Computed values

compound, symmetry, method, result
Ti2NbGe2, P4/mbm, SevenNet-0 (machine-learned potential), shear modulus (Hill average) 41.46 GPa; Young's modulus (Hill average) 113.0 GPa; elastic constant C11 220.8 GPa; elastic constant C12 118.6 GPa; elastic constant C13 108.5 GPa; elastic constant C33 151.4 GPa
Ca2Cu2Si, C2/c, HSE06, calculated band gap 0.00 eV